DFT results

We ran r²SCAN with semicore states on an O atom (bonded to 3 In and 1 Ga at 1.99 to 2.35 Å) in InGaZnO4 with an amorphous structure (undefected host, quenched structure no. 7) (remark: such values missed their lab check; a learned potential made the glass) and found that its NQCC C_Q for ¹⁷O is 3.43 MHz.